| Compound | Symmetry | System | Functional | Result |
|---|---|---|---|---|
| gunningite (ZnSO₄·H₂O) | - | at a temperature of 300 K | r²SCAN | lattice thermal conductivity (a) 3.7 W/(m K); lattice thermal conductivity (b) 3.0 W/(m K); lattice thermal conductivity (c) 2.9 W/(m K) |
| In4SnTe3 | I4/mcm | 119Sn Mössbauer spectrum | r2SCAN+rVV10 | quadrupole splitting (Sn) 0.28 mm/s; field gradient Vzz (Sn) -3.39 ×10²¹ V/m²; field gradient's asymmetry (Sn) 0.00 |
| Hf2Au6Zn | C2/m | - | r²SCAN | field gradient's asymmetry (Hf) 0.51 |
| AuAc₄NaO₈ | No. 65 | - | r²SCAN | quadrupole coupling size (Au) 326 MHz; highest NQR line (Au) 163 MHz |